HfSi (space group Cmcm) was studied in r²SCAN (remark: without LO-TO splitting), where its highest zone-center phonon frequency equals 417 cm⁻¹. Within PBEsol, In5AlSb6 (space group P3m1) (remark: without LO-TO splitting) is found to have a highest zone-center phonon frequency of 299 cm⁻¹. Within rev-vdW-DF2, trigonal arsenic triselenide (space group #164) (pressure: 2 GPa) (remark: without LO-TO splitting) is found to have a highest zone-center phonon frequency of 255 cm⁻¹. Within SG4, Hg2ZnSeTe2 (space group Imm2) (at 6 GPa) (remark: without LO-TO splitting) is found to have a highest zone-center phonon frequency of 228 cm⁻¹. HgCd5S2Te4 (space group P3m1) was studied in PET-MAD-S 1.6 (machine-learned potential) (remark: without LO-TO splitting), where its highest zone-center phonon frequency equals 268 cm⁻¹. trigonal Rb2LiIrBr6 (rubidium lithium iridium bromide) (space group #164) was studied in r²SCAN (remark: without LO-TO splitting), where its highest zone-center phonon frequency equals 272 cm⁻¹. Within r²SCAN, trigonal Ca-Ni compound Ca2Ni3 (space group #164) (constrained to the Sr2Ni3 lattice) (remark: without LO-TO splitting) is found to have a highest zone-center phonon frequency of 258 cm⁻¹. monoclinic ordered BaScAgSe0.5S2.5 (space group #8) was studied in MACE-MPA-0 (machine-learned potential) (remark: without LO-TO splitting), where its highest zone-center phonon frequency equals 262 cm⁻¹.